DFT results

Calculations on BaFe$_{2}$Se$_{4}$ [I4/m] with DFT-r2SCAN yield a m* of holes parallel to the (001) plane of 3.9 mₑ and a hole effective mass along the c axis of 0.65 mₑ.
With r2SCAN+rVV10, we obtain for C$_{17}$H$_{11}$Cl$_{2}$N$_{3}$Zn [P$\bar{1}$] a m* of holes at 6° from the a-axis of 3.9 mₑ, an effective mass of holes at 24° to the ac-plane normal of 24 mₑ and a hole effective mass at 9° from [1$\bar{1}$$\bar{1}$] of 45 mₑ.
With r2SCAN+U, we obtain for Tl$_{3}$SrNi$_{2}$F$_{9}$ [P$\bar{3}$m1] a m* of holes parallel to the (001) plane of 3.3 mₑ and a hole effective mass along the c axis of 26 mₑ.
With DFT-r2SCAN, we obtain for Al$_{2}$SeO$_{6}$ [Pnnm] a hole effective mass along the c axis of 1.1 mₑ, a m$_{h}$* along a of 2.3 mₑ and a b-axis hole effective mass of 4.2 mₑ.
Calculations on TlInAl$_{2}$Br$_{8}$ [R$\bar{3}$] with r2SCAN+rVV10 yield a m* of holes parallel to the (001) plane of 3.0 mₑ and a hole effective mass along the c axis of 1.6 mₑ.
Calculations on Cs2CrVBr6 [C2/m] with r2SCAN+U+rVV10 yield a m* of holes at 2° from the a-axis of 4.5 mₑ and a b-axis hole effective mass of 14 mₑ.
With r2SCAN+rVV10, we obtain for Cs$_{2}$LiAlAs$_{2}$ [Ibam] a m$_{h}$* along a of 1.4 mₑ and a hole effective mass along the c axis of 1.8 mₑ.
Calculations on Na3ScU2N6 [C2/m] with DFT-r2SCAN yield a b-axis hole effective mass of 1.1 mₑ, a m* of holes at 5° from the a-axis of 1.3 mₑ and a hole effective mass at 5° from the normal to the ab plane of 2.7 mₑ.
With r2SCAN+rVV10, we obtain for AgTe$_{3}$I [Pmna] a hole effective mass along the c axis of 0.64 mₑ, a b-axis hole effective mass of 1.5 mₑ and a m$_{h}$* along a of 2.0 mₑ.
Calculations on InGeF$_{7}$ [P2$_{1}$] with DFT-r2SCAN yield a b-axis hole effective mass of 5.2 mₑ and a m* of holes at 4° from the a-axis of 12 mₑ.
With DFT-r2SCAN, we obtain for CsPdTc$_{2}$O$_{8}$ [C2/m] a b-axis hole effective mass of 1.1 mₑ and a m* of holes at 5° from the a-axis of 9.7 mₑ.
Calculations on C$_{14}$H$_{26}$AuF$_{6}$N$_{10}$Ni$_{2}$O$_{4}$P [P$\bar{1}$] with r2SCAN+rVV10 yield a m* of holes at 12° from the a-axis of 5.5 mₑ and an effective mass of holes at 15° to the ac-plane normal of 9.2 mₑ.
With r2SCAN+rVV10, we obtain for C12H14I6N2 [P-1] a hole effective mass at 10° from [111] of 2.0 mₑ, a hole effective mass at 5° from [11$\bar{1}$] of 2.1 mₑ and a hole effective mass at 12° from [1$\bar{1}$0] of 11 mₑ.
With r2SCAN+rVV10, we obtain for C$_{7}$H$_{6}$N$_{2}$O$_{5}$ [Cc] a b-axis hole effective mass of 11 mₑ and a m* of holes at 2° from the normal to (100) of 22 mₑ.
Calculations on Tl$_{2}$PaBr$_{4}$Cl$_{2}$ [C2/m] with r2SCAN+rVV10 yield a hole effective mass at 3° from the normal to the ab plane of 47 mₑ and a b-axis hole effective mass of 50 mₑ.
With DFT-r2SCAN, we obtain for Na$_{3}$Ag$_{3}$ZnF$_{8}$ [R$\bar{3}$m] a m* of holes parallel to the (001) plane of 20 mₑ and a hole effective mass along the c axis of 8.1 mₑ.
With DFT-r2SCAN, we obtain for Sr$_{16}$Cu$_{8}$O$_{23}$ [P$\bar{1}$] a hole effective mass at 17° from [111] of 3.6 mₑ.
With r2SCAN+rVV10, we obtain for RbKTl$_{2}$Br$_{4}$ [P2/m] a m* of holes at 8° from the normal to (100) of 2.1 mₑ, a b-axis hole effective mass of 3.4 mₑ and a m* of holes at 8° from the c-axis of 4.0 mₑ.
Calculations on Ba$_{5}$PtAs$_{2}$O [Cmc2$_{1}$] with r2SCAN+rVV10 yield a hole effective mass along the c axis of 0.66 mₑ, a b-axis hole effective mass of 0.90 mₑ and a m$_{h}$* along a of 0.97 mₑ.
Calculations on C12H19NO6 [P21] with r2SCAN+rVV10 yield a b-axis hole effective mass of 1.5 mₑ and a hole effective mass along the c axis of 12 mₑ.
Calculations on kalsilite-type KFeSiO$_{4}$ with r2SCAN+U yield a m* of holes parallel to the (001) plane of 7.6 mₑ and a hole effective mass along the c axis of 16 mₑ.
With r2SCAN+rVV10, we obtain for C$_{24}$H$_{12}$B$_{2}$N$_{4}$O$_{4}$ [P$\bar{1}$] a hole effective mass at 18° from [110] of 6.9 mₑ, a hole effective mass at 13° from [1$\bar{1}$1] of 24 mₑ and a hole effective mass at 10° from [1$\bar{1}$$\bar{1}$] of 44 mₑ.
Calculations on Lu$_{7}$YO$_{12}$ [I2$_{1}$2$_{1}$2$_{1}$] with DFT-r2SCAN yield a b-axis hole effective mass of 3.8 mₑ, a m$_{h}$* along a of 3.9 mₑ and a hole effective mass along the c axis of 4.9 mₑ.
Calculations on Na2Ag2CuCl6 [C2/m] with DFT-r2SCAN yield a hole effective mass at 9° from the normal to the ab plane of 1.5 mₑ, a b-axis hole effective mass of 1.7 mₑ and a m* of holes at 9° from the a-axis of 16 mₑ.
With r2SCAN+U, we obtain for Na$_{2}$BiMoF$_{8}$ [P2/m] a m$_{h}$* along a of 7.4 mₑ.
Calculations on CsMgAsS3 [P21/m] with r2SCAN+rVV10 yield a b-axis hole effective mass of 0.48 mₑ, a m* of holes at 3° from the a-axis of 2.9 mₑ and a hole effective mass at 3° from the normal to the ab plane of 16 mₑ.
Calculations on BaAgInP$_{2}$ [C2/m] with r2SCAN+rVV10 yield a b-axis hole effective mass of 0.24 mₑ, a hole effective mass at 4° from the normal to the ab plane of 1.2 mₑ and a m* of holes at 4° from the a-axis of 3.0 mₑ.
Calculations on K$_{2}$AsS$_{3}$ [C2/m] with r2SCAN+rVV10 yield a b-axis hole effective mass of 2.3 mₑ, a m* of holes at 8° from the c-axis of 2.7 mₑ and a m* of holes at 8° from the normal to (100) of 8.2 mₑ.
With DFT-r2SCAN, we obtain for CaGe$_{2}$O$_{5}$ [P$\bar{1}$] a hole effective mass at 4° from the normal to the ab plane of 2.0 mₑ, an effective mass of holes at 39° to the ac-plane normal of 4.2 mₑ and a m* of holes at 32° from the a-axis of 7.6 mₑ.
With r2SCAN+rVV10, we obtain for K$_{2}$BeGeSe$_{4}$ [I$\bar{4}$] a m* of holes parallel to the (001) plane of 1.0 mₑ and a hole effective mass along the c axis of 0.45 mₑ.
Calculations on CuCoF$_{5}$ [C2/c] with r2SCAN+U yield a hole effective mass along the c axis of 3.7 mₑ, a hole effective mass along a* of 14 mₑ and a b-axis hole effective mass of 36 mₑ.
Calculations on K3Tb2SbTe6 [C2/m] with r2SCAN+rVV10 yield a m* of holes at 2° from the a-axis of 0.84 mₑ, a b-axis hole effective mass of 0.93 mₑ and a hole effective mass at 2° from the normal to the ab plane of 11 mₑ.